First-principles data

Crystal, Space group, Theory, Remark, Energy relative to the composition-weighted average of RbKAgP and RbKAgAs in their P21/m forms [meV per atom]
Rb4K4Ag4As3P, Cm, CAM-B3LYP, doubtful: it includes the strain energy of another functional's geometry, 0.550